Computed values

LuAlO3 (Imma), +3% shear strain between [100] and [010] by SCAN → calculated minimum direct energy gap 5.125 eV
O8Sb2SiW (Pm) by DFT-PBE → calculated minimum direct energy gap 2.192 eV